DFT results

CdGa2Te4 (I-42m)
functional: HSEsol
calculated band gap: 1.20 eV